DFT results

## wurtzite GaN (P63mc), Cd on Ga's site next to Mn on Ga's site, charge +1, spin 1, about Cs symmetry, nucleus: Ga with 4 N at 1.92 to 2.03 Å, 3.2 Å from the atom with the most spin, mean of 2 alike
PBEsol on HSE06 geometries results
⁶⁹Ga quadrupole coupling constant: 24.3 MHz
local spin population from Voronoi analysis: 0.010 electrons

## β-gallium oxide, Ag_{Ga} center, charge +1, spin 1/2, on the Ga site with 6 O at a mean 2.00 Å, about C1 symmetry, nucleus: Ga with 6 O at 1.93 to 2.04 Å, 4.97 Å from the atom with the most spin
r2SCAN on HSE06 geometries results
⁶⁹Ga quadrupole coupling constant: 10.5 MHz
local spin population from Voronoi analysis: -0.001 electrons